Computed values

Q: What does r²SCAN give for Pb₃HgSn₂S₆ [C2/m, No. 12] (remark: doubtful: it includes the strain energy of another functional's geometry)?
A: The formation energy per atom is -0.48 eV/atom.

Q: What does GGA-PBEsol give for SrCaHf₂O₆ [Imm2, No. 44] (remark: doubtful: two programs disagree under PBEsol)?
A: The formation energy per atom is -3.41 eV/atom.

Q: What does GGA-PBEsol give for Ta₂NbCN₂ [Pm, No. 6]?
A: The formation energy per atom is -0.99 eV/atom.

Q: What does GGA-PBEsol give for BaCaPtO₃ [C2/m, No. 12]?
A: The formation energy per atom is -2.09 eV/atom.

Q: What does LDA give for VPtS₃Te [P3m1, No. 156] (remark: doubtful: it includes the strain energy of another functional's geometry)?
A: The formation energy per atom is -0.57 eV/atom.

Q: What does HSE give for IrNi2ZnB [P4/mmm]?
A: The formation energy per atom is -0.24 eV/atom.

Q: What does r²SCAN give for AuNiP [P4/nmm]?
A: The formation energy per atom is -0.06 eV/atom.

Task: estimate the GGA-PBEsol result for selenium dioxide (SeO₂) [Ama2, No. 40].
Answer: formation energy per atom -0.74 eV/atom
In experiments on SeO2 (P42/mbc), the formation enthalpy is -230.1 kJ/mol, or -0.7949 eV/atom (298 K).

Task: estimate the MS-B86bl result for Bi₂PS [R3̄m, No. 166].
Answer: formation energy per atom 0.08 eV/atom

Q: What does r²SCAN give for BaIn₂Se₄ [I422, No. 97]?
A: The formation energy per atom is -1.24 eV/atom.

Q: What does LDA give for Ge3Bi2SeTe5 [R3m]?
A: The formation energy per atom is -0.11 eV/atom.

Task: estimate the SevenNet-0 (machine-learned potential) result for gallium arsenate (GaAsO₄) [I4̄, No. 82].
Answer: formation energy per atom -1.51 eV/atom
Experimentally, GaAsO4 (P3121) has a formation enthalpy of -240.6 kcal/mol (298 K).